Simulation summary

Task: estimate the DFT-r2SCAN result for orthorhombic IrRhGe₂ (Pmc2₁) (1:1 superlattice).
Answer: formation enthalpy -0.45 eV atom⁻¹

Task: estimate the RPA@r²SCAN result for NbMoCN (P-3m1) (2 + 2 superlattice).
Answer: formation enthalpy -0.45 eV atom⁻¹

Task: estimate the OFR2 result for monoclinic MoWAg₂CuAl₃ (Pm) (2:2 superlattice) (remark: doubtful: it includes the strain energy of another functional's geometry).
Answer: formation enthalpy 0.18 eV atom⁻¹

Q: What does RPA@r²SCAN give for cubic ScAgCuIn (F-43m)?
A: The formation enthalpy is -0.31 eV atom⁻¹.

Task: estimate the SCAN result for trigonal Cs₂MoI₃Br₃ (P3m1) (1:1 superlattice) (remark: doubtful: it includes the strain energy of another functional's geometry).
Answer: formation enthalpy -1.27 eV atom⁻¹

Q: What does DFT-r2SCAN give for orthorhombic Y₂Co₃RuSi₂Ge₂ (Pmm2) (1:1 superlattice) (remark: doubtful)?
A: The formation enthalpy is -0.71 eV atom⁻¹.

Q: What does DFT-r2SCAN give for trigonal MgPd₃Cu₂ (P-3m1)?
A: The formation enthalpy is -0.39 eV atom⁻¹.

Q: What does BLYP give for tetragonal Re₂AlGaSi₂ (P4mm) (1:1 superlattice)?
A: The formation enthalpy is -0.18 eV atom⁻¹.